First-principles data

crystal & symmetry & system & theory & remark & result \\
\hline
YAlO3 & Pnma & (121) surface & r2SCAN & on (121), C next to Al and Y, H to Al and O & dissociative adsorption barrier of gas-phase CH$_{4}$ (r2SCAN) 0.93 eV; activation barrier E$_{a}$ for CH$_{4}$(ads) dissociation calculated with the r2SCAN functional 1.09 eV; CH$_{4}$ dissociation TS energy (r2SCAN) 0.93 eV \\
N2 Th1 Zn1 & Pnma & (101) surface plane & r2SCAN & on (101), C next to Th, H to N and Th & dissociative adsorption barrier of gas-phase CH$_{4}$ (r2SCAN) 0.88 eV; activation barrier E$_{a}$ for CH$_{4}$(ads) dissociation calculated with the r2SCAN functional 1.04 eV; CH$_{4}$ dissociation TS energy (r2SCAN) 0.88 eV \\
La2 Os1 & Pnma & (010) surface plane & r2SCAN & on (010), C next to La, H to La and Os & dissociative adsorption barrier of gas-phase CH$_{4}$ (r2SCAN) 0.66 eV; CH$_{4}$ dissociation TS energy (r2SCAN) 0.66 eV; dissociative chemisorption energy of CH$_{4}$ with fragments on neighbouring sites at the r²SCAN level -0.64 eV \\
Bi25 Li2 Mg24 Na26 Rh1 & P2 & (010) surface plane & r2SCAN & on the second side of (010), next to Rh & dissociative adsorption barrier of gas-phase CH$_{4}$ (r2SCAN) 0.29 eV; activation barrier E$_{a}$ for CH$_{4}$(ads) dissociation calculated with the r2SCAN functional 0.39 eV; CH$_{4}$ dissociation TS energy (r2SCAN) 0.29 eV; dissociative chemisorption energy of CH$_{4}$ with fragments on neighbouring sites at the r²SCAN level -0.99 eV \\
Ge1 Ti1 Zr1 & P4/nmm & (001) surface plane & r2SCAN & on (001), next to Zr & dissociative adsorption barrier of gas-phase CH$_{4}$ (r2SCAN) 0.74 eV; activation barrier E$_{a}$ for CH$_{4}$(ads) dissociation calculated with the r2SCAN functional 0.93 eV; CH$_{4}$ dissociation TS energy (r2SCAN) 0.74 eV; dissociative chemisorption energy of CH$_{4}$ with fragments on neighbouring sites at the r²SCAN level -0.36 eV \\
Be2 Ge2 La1 & I4/mmm & (001) surface plane & r2SCAN & on (001), C next to La, H to Ge and La & dissociative adsorption barrier of gas-phase CH$_{4}$ (r2SCAN) 0.82 eV; activation barrier E$_{a}$ for CH$_{4}$(ads) dissociation calculated with the r2SCAN functional 1.00 eV; CH$_{4}$ dissociation TS energy (r2SCAN) 0.82 eV \\
Ge3 Sr5 & P4/ncc & (112) surface plane & r2SCAN & on (112), C next to Sr, H to Ge and Sr & dissociative adsorption barrier of gas-phase CH$_{4}$ (r2SCAN) 0.72 eV; activation barrier E$_{a}$ for CH$_{4}$(ads) dissociation calculated with the r2SCAN functional 0.87 eV; CH$_{4}$ dissociation TS energy (r2SCAN) 0.72 eV; dissociative chemisorption energy of CH$_{4}$ with fragments on neighbouring sites at the r²SCAN level -0.25 eV \\
LiAlO2 & P41212 & (100) surface & r2SCAN & on (100), C next to Al, H to Li and O & dissociative adsorption barrier of gas-phase CH$_{4}$ (r2SCAN) 0.86 eV; activation barrier E$_{a}$ for CH$_{4}$(ads) dissociation calculated with the r2SCAN functional 1.07 eV; CH$_{4}$ dissociation TS energy (r2SCAN) 0.86 eV \\